Within DFT (PBEsol), hexagonal N3NbTa2 [P-6] (remark: doubtful) is found to have a density of states within about 0.4 eV of the Fermi level of 0.151 states/eV per atom.
Within DFT (PBEsol), Co2NiSi6 [P-3m1] is found to have a lattice constant a of 3.771 Å and a lattice constant c of 9.199 Å.
Substitutional F on the O site in anatase-type zirconium oxide (doped with 25% fluorine) was studied in r2SCAN meta-GGA, where its lattice constant a equals 4.151 Å, its lattice constant c equals 9.962 Å, its mean distance from the doped site to its 3 nearest neighbours equals 2.195 Å and its change in volume per atom equals -0.385 %.
Substitutional Ag on the Pb site in tetragonal Bi2CaPb [P4/mmm] (doped with 25% silver) was studied in DFT-LDA, where its density of states within about 0.4 eV of the Fermi level equals 0.458 states/eV per atom.